DFT results

Zr2NTe [Pmm2], (100) biaxial strain, ε = +3% | PBE | longest distance from Zr to its first shell of neighbours: 2.500 Å | strain normal to the (100) plane: -1.680 %
stannite SnHgCu2Se4 [I-42m] | PBEsol | formation energy: -0.3 eV per atom